{"formula": "one Ca atom on free-standing monolayer 1H-TaS2 with O in place of one S of the upper face", "case": "where it lands from below", "xc": "rev-vdW-DF2", "QTAIM charge of Ca [e]": 1.46, "atomic moment of calcium by Hirshfeld analysis [μB]": 0.00, "total magnetic moment [μB]": 0.0, "shortest calcium–sulfur distance [Å]": 2.56}